According to DFT-r2SCAN, the (110) surface of ScMo (Pm-3m) has a work function of 3.38 eV.
At the DFT-r2SCAN level, a neutral vanadium vacancy (Vac_V) in HfVIr (No. 63) shows a vacancy-induced change in total magnetic moment of 0.00 μB.